First-principles data

r2SCAN gives a sheet of AlCl3 (+2% biaxial strain in its plane) an E<sub>vac</sub> − E<sub>CBM</sub> of 2.04 eV.

PBE gives a sheet of MoSeTe an E<sub>vac</sub> − E<sub>CBM</sub> of 3.63 eV.

HSE06 gives a sheet of SnPt<sub>2</sub>Se<sub>6</sub> an E<sub>vac</sub> − E<sub>CBM</sub> of 4.27 eV.

PBEsol predicts that a sheet of MoSTe (ε = +2% along the shortest lattice translation, zero transverse strain) (remark: doubtful) has an E<sub>vac</sub> − E<sub>CBM</sub> of 4.88 eV.

MS2 predicts that a sheet of InS (+1.5% equibiaxial in-plane strain) has an E<sub>vac</sub> − E<sub>CBM</sub> of 4.42 eV.

LDA gives a sheet of GeSb<sub>2</sub>Se<sub>4</sub> (remark: doubtful) an E<sub>vac</sub> − E<sub>CBM</sub> of 5.66 eV.

PBE gives a sheet of InGaS<sub>2</sub> (in the unit cell of InGaSe<sub>2</sub>) an E<sub>vac</sub> − E<sub>CBM</sub> of 5.09 eV.

PBEsol predicts that a sheet of SnBr<sub>2</sub> has an E<sub>vac</sub> − E<sub>CBM</sub> of 4.29 eV.

PBEsol predicts that a sheet of BiSbTe<sub>3</sub> (+0.5% equibiaxial in-plane strain) has an E<sub>vac</sub> − E<sub>CBM</sub> of 4.46 eV.

PBEsol+D3(BJ) gives a sheet of GaTe (uniaxially strained in-plane by +3%, normal to a shortest lattice vector) an E<sub>vac</sub> − E<sub>CBM</sub> of 3.71 eV.

RPBE gives a sheet of CaPb3I8 an E<sub>vac</sub> − E<sub>CBM</sub> of 3.69 eV.

r2SCAN+D3(BJ) predicts that a sheet of Bi2S3 has an E<sub>vac</sub> − E<sub>CBM</sub> of 5.19 eV.

LDA gives a sheet of W<sub>2</sub>SSe<sub>3</sub> (remark: doubtful) an E<sub>vac</sub> − E<sub>CBM</sub> of 4.12 eV.

HSE06@PBE predicts that a sheet of InSbSe3 (remark: doubtful) has an E<sub>vac</sub> − E<sub>CBM</sub> of 4.32 eV.

PBEsol predicts that a sheet of SnGeSSe3 (remark: doubtful) has an E<sub>vac</sub> − E<sub>CBM</sub> of 5.64 eV.

HSE06@PBE gives a sheet of S<sub>3</sub>Br an E<sub>vac</sub> − E<sub>CBM</sub> of 4.92 eV.

HSE06@PBE predicts that a sheet of GaAsP<sub>2</sub> (remark: doubtful) has an E<sub>vac</sub> − E<sub>CBM</sub> of 4.91 eV.

HSE06 predicts that a sheet of Zn<sub>2</sub>SSe (remark: doubtful) has an E<sub>vac</sub> − E<sub>CBM</sub> of 4.60 eV.

PBE gives a sheet of GaS an E<sub>vac</sub> − E<sub>CBM</sub> of 3.82 eV.

PBE+D3 gives a sheet of AsP (+0.75% biaxial strain in its plane) an E<sub>vac</sub> − E<sub>CBM</sub> of 3.86 eV.

HSE03 predicts that a sheet of Sn<sub>2</sub>SSe (remark: doubtful: the k-points may have missed a band edge, or a crossing of bands) has an E<sub>vac</sub> − E<sub>CBM</sub> of 3.16 eV.

LDA predicts that a sheet of BiSbBr<sub>6</sub> has an E<sub>vac</sub> − E<sub>CBM</sub> of 4.47 eV.

r2SCAN+D3(BJ) predicts that a sheet of CaZnCl<sub>4</sub> has an E<sub>vac</sub> − E<sub>CBM</sub> of 3.33 eV.

PBE gives a sheet of MoSeS (remark: doubtful) an E<sub>vac</sub> − E<sub>CBM</sub> of 3.94 eV.

r2SCAN gives a sheet of SnPtS<sub>2</sub>Se<sub>2</sub> (ΔL/L<sub>0</sub> = +2% along the in-plane direction orthogonal to a shortest lattice vector, other dimensions clamped) (remark: doubtful) an E<sub>vac</sub> − E<sub>CBM</sub> of 4.63 eV.

PBEsol predicts that a sheet of BiScSeTe<sub>2</sub> (uniaxial strain ε<sub>xx</sub> = +4.8%, x ∥ shortest lattice vector) has an E<sub>vac</sub> − E<sub>CBM</sub> of 4.83 eV.

PBEsol predicts that a sheet of ScFeCl<sub>6</sub> has an E<sub>vac</sub> − E<sub>CBM</sub> of 6.63 eV.

HSE06@PBE gives a two-dimensional (2D) nanosheet of ordered GaTe<sub>0.25</sub>S<sub>0.25</sub>Se<sub>0.5</sub> (remark: doubtful) an E<sub>vac</sub> − E<sub>CBM</sub> of 3.71 eV.

WC predicts that a sheet of GeS (in the unit cell of GeSe) has an E<sub>vac</sub> − E<sub>CBM</sub> of 3.64 eV.

PBEsol predicts that a sheet of MnBr<sub>2</sub> (+1.5% equibiaxial in-plane strain) has an E<sub>vac</sub> − E<sub>CBM</sub> of 4.45 eV.

PBEsol gives a sheet of GaSe an E<sub>vac</sub> − E<sub>CBM</sub> of 4.18 eV.

PBE gives a sheet of WMoS<sub>4</sub> (+2% equibiaxial in-plane strain) an E<sub>vac</sub> − E<sub>CBM</sub> of 4.44 eV.